{"formula": "tetragonal SnHg₂SiP₄", "sg": "I4̄", "xc": "DFT (PBEsol)", "stiffness matrix element C13 [GPa]": 60.10, "stiffness matrix element C33 [GPa]": 101.8, "stiffness matrix element C44 [GPa]": 47.82, "isotropic Poisson ratio (VRH)": 0.294, "v_L (polycrystal) [km/s]": 4.470, "speed of sound (shear waves, polycrystal) [km/s]": 2.414}